MoW2S9 (Cmmm, No. 65) / GFN1-xTB (tight binding) / density of states within about 0.4 eV of the Fermi level 0.514 states/eV per atom
Zr2CaSrO6 (Fm-3m, No. 225) / HSE06 / calculated band gap 4.87 eV